First-principles data

compound, symmetry, case, method, density of electronic states g(E) within roughly 0.4 eV on either side of the Fermi level [states/eV per atom]
Hf3Zr3In, "P63/m, #176", "In-site Pb (Pb(In)), substituted fraction x = 1/4", MS1, 1.014